Compound; Space group; System; Method; Minimum optical phonon frequency ω_min at the Γ point (imaginary modes negative) [cm-1]
YIn4N5; I4/mmm; on the lattice of YSc4N5; DFT-PBEsol; 89.67
Li2NbBiO6; R3; -; SevenNet-0 (machine-learned potential); 99.80